* orthorhombic N3Br (bromine azide) (Cmc21, orthorhombic), P = 4 GPa: HSE06+D3 V/N 15.4 Å^3/atom
* orthorhombic PtNi (Pmmn, orthorhombic): SevenNet-l3i5 (machine-learned potential) V/N 13.3 Å^3/atom
* rhombohedral TaPd (R-3m, rhombohedral): vdW-DF3-opt1 V/N 16.2 Å^3/atom
* tetragonal Ca4ZnO5 (I4, tetragonal), +1.5% biaxial strain parallel to (001): hybrid DFT (HSE06) V/N 13.4 Å^3/atom